Calculated properties

Compound & Space group & Case & Functional & Remark & Equilibrium activation energy for diffusion by the Ru vacancy mechanism, relative to its most stable site (Ru-rich limit) [eV] & Activation energy for Ru-vacancy-mediated diffusion at equilibrium under Ti-rich conditions, referenced to the most stable site [eV] \\
\hline
RuTi & Pm-3m & dissolved Na, rich limits set by the pure elements or spontaneous vacancies, ignoring other compounds & PBEsol on r2SCAN geometries & the same calculation in r2SCAN missed its lab check; this route is in doubt & 8.76 & 5.13 \\